Computed values

At the hybrid DFT (HSE06) level, Cu2Pt3Ba (P6/mmm) (remark: without LO-TO splitting) shows a highest-frequency Γ mode without LO–TO splitting of 238 cm⁻¹.